{"formula": "tetragonal GaZnCo2", "sg": "P4/mmm, no. 123", "xc": "DFT-r2SCAN", "absorption of a small sphere in water (400 to 700 nm) [μm²/μm³]": 17, "absorption of a small sphere in water (700 to 1350 nm) [μm²/μm³]": 5.3}